Computed values

- TaNb3O10 (Pm): r2SCAN meta-GGA excess enthalpy over a mechanical mixture of Pbam Ta₂O₅ and Pbam Nb₂O₅ 0.722 meV/atom